r²SCAN+U run on AgCuFe2O4 in P-6m2 finished: √⟨u²⟩ per Cartesian component for Ag at 0 K = 0.041 Å, √⟨u²⟩ per Cartesian component for Cu at 0 K = 0.050 Å, √⟨u²⟩ per Cartesian component for Fe at 0 K = 0.040 Å, √⟨u²⟩ per Cartesian component for O at 0 K = 0.053 Å
HSE06 + SOC run on orthorhombic epsilon-Ga2O3, mobile holes (h⁺) (remark: The holes are so heavy that they may hop rather than move in bands, which the calculation assumes) finished: Seebeck coefficient S at T = 300 K and doping concentration 1e+18 cm⁻³ = 736 μV K⁻¹, Seebeck coefficient S at T = 300 K and doping concentration 1e+19 cm⁻³ = 537 μV K⁻¹, Seebeck coefficient S at T = 300 K and doping concentration 1e+20 cm⁻³ = 340 μV K⁻¹, Seebeck coefficient S at T = 300 K and doping concentration 1e+21 cm⁻³ = 148 μV K⁻¹
HSE06 + SOC run on HfSe2 in R-3m finished: intrinsic Seebeck coefficient at 600 K with DOS scattering = 459 μV K⁻¹, intrinsic Seebeck coefficient at 900 K with DOS scattering = 260 μV K⁻¹
r²SCAN+U run on orthorhombic GdVO3 finished: lattice vibrational free energy at 50 K = 64 meV atom⁻¹, lattice vibrational free energy at 100 K = 62 meV atom⁻¹, lattice vibrational free energy at 200 K = 53 meV atom⁻¹, lattice vibrational free energy at 298 K = 37 meV atom⁻¹, lattice vibrational free energy at 600 K = -49 meV atom⁻¹, lattice vibrational free energy at 1000 K = -220 meV atom⁻¹
HSE06 + SOC run on CuPt2S4 in P2/m, electrons finished: Seebeck coefficient S at T = 900 K and doping concentration 1e+18 cm⁻³ = -560 μV K⁻¹, Seebeck coefficient S at T = 900 K and doping concentration 1e+19 cm⁻³ = -469 μV K⁻¹, Seebeck coefficient S at T = 900 K and doping concentration 1e+20 cm⁻³ = -286 μV K⁻¹, Seebeck coefficient S at T = 900 K and doping concentration 1e+21 cm⁻³ = -136 μV K⁻¹
PBEsol + SOC run on Sn4As3 in R-3m finished: plasma energy ħω_p = 5.4 eV, rms Fermi velocity = 0.94 ×10⁶ m/s, Fermi-level density of states g(EF) summed over spin = 0.31 per eV per atom, Eliashberg coupling constant λ = 0.46, transport EPC parameter = 0.46, phonon energy ħω where cumulative λtr(ω) reaches λtr/2 = 14 meV
r²SCAN + SOC run on C2H3KS3 in P2_1/c, n-type carriers finished: Seebeck coefficient S at T = 600 K and doping concentration 1e+18 cm⁻³ = -748 μV K⁻¹, Seebeck coefficient S at T = 600 K and doping concentration 1e+19 cm⁻³ = -550 μV K⁻¹, Seebeck coefficient S at T = 600 K and doping concentration 1e+20 cm⁻³ = -351 μV K⁻¹, Seebeck coefficient S at T = 600 K and doping concentration 1e+21 cm⁻³ = -149 μV K⁻¹
hybrid DFT (HSE06) run on AgPSe2 in P2_12_12_1 finished: ε_inf = 6.99, real part of the refractive index = 2.64, birefringence Δn = 0.369, normal-incidence reflectance below the band gap = 0.204, electronic polarizability = 16.2 Å³ per formula unit
DFT (r2SCAN) run on ZrRh in Pnma finished: median phonon energy weighted by contribution to the resistivity at 77 K = 12 meV
DFT (r2SCAN) run on L12 Ni3Sn in Pm-3m finished: √⟨u²⟩ per Cartesian component for Ni at 298 K = 0.074 Å, √⟨u²⟩ per Cartesian component for Sn at 298 K = 0.064 Å
DFT (r2SCAN) run on H-LaBO3 finished: mean onsite force constant of the lanthanum atoms = 182 N/m, mean onsite force constant of the boron atoms = 630 N/m, mean onsite force constant of the oxygen atoms = 299 N/m
r²SCAN + SOC run on Pb2ZrTiO6 in Cm, holes finished: Seebeck coefficient S at T = 600 K and doping concentration 1e+18 cm⁻³ = 567 μV K⁻¹, Seebeck coefficient S at T = 600 K and doping concentration 1e+19 cm⁻³ = 371 μV K⁻¹, Seebeck coefficient S at T = 600 K and doping concentration 1e+20 cm⁻³ = 200 μV K⁻¹, Seebeck coefficient S at T = 600 K and doping concentration 1e+21 cm⁻³ = 108 μV K⁻¹